Calculated properties

At the r2SCAN+U level, Ca1 Co1 O3 (P21/m, monoclinic) shows a magnetization M of 0.0 Bohr magnetons per atom. At the r2SCAN+rVV10 level, Mo1 S1 Se9 V4 (R3m, rhombohedral) shows a magnetization M of 0.0 Bohr magnetons per atom. According to r2SCAN+U, Ca5 Mn3 O24 Ti5 Y3 (P1, triclinic) has a magnetization M of 0.3 Bohr magnetons per atom. According to r2SCAN+rVV10, K1 Pu2 S3 (P63/mmc, hexagonal) has a magnetization M of 1.8 Bohr magnetons per atom. At the r2SCAN+rVV10 level, K2PaSe3 (C2/m) shows a magnetization M of 0.0 Bohr magnetons per atom. At the r2SCAN+rVV10 level, Gd1 Ge1 K1 S4 (P21, monoclinic) shows a magnetization M of 0.0 Bohr magnetons per atom. At the DFT-r2SCAN level, Ag1 Mn2 S4 (Fd-3m, cubic) shows a magnetization M of 1.0 Bohr magnetons per atom. At the r2SCAN+rVV10 level, Mg(O2)F2 (C2/m) shows a magnetization M of 0.0 Bohr magnetons per atom.